Calculated properties

* a-InGaZnO4 (low density, 5.24 g/cc), Zn atom (bonded to 3 O and 1 H; to 4 O without the defect; 1.89 Å from the defect) at an O vacancy holding two H (charge 0; as two H on metals; the missing O was bonded to 2 Ga and 2 Zn; nearest metals Ga at 1.8 Å, Zn at 2.1 Å, Ga at 2.7 Å, Zn at 2.7 Å and Zn at 3.6 Å): HSE06 on r²SCAN geometries (remark: such values missed their lab check; a learned potential made the glass; includes a lasting rearrangement of the glass; the sign means little, as η is near 1) ⁶⁷Zn quadrupole coupling constant (C_Q) -28.4 MHz
* short-circuited IrAl(001)/Al0.67Sc0.33N(0001)/IrAl(001) capacitor with a wurtzite film and Al-terminated electrodes, 8 cation planes thick, ordered alloy with zigzag chains of the rarer cation, CsCl-type IrAl strained to fit the film, abrupt single-domain model, planes counted from the interface that the polarization points away from: r²SCAN+rVV10 (remark: not checked against measurements; the electrode is strained by up to 5.7%) N(EF) in cation plane 1 0.075 per eV per cation, N(EF) in cation plane 2 0.0038 per eV per cation, N(EF) in cation plane 3 0.0012 per eV per cation, N(EF) in cation plane 4 0.00016 per eV per cation, N(EF) in cation plane 5 0.00012 per eV per cation, N(EF) in cation plane 6 0.00066 per eV per cation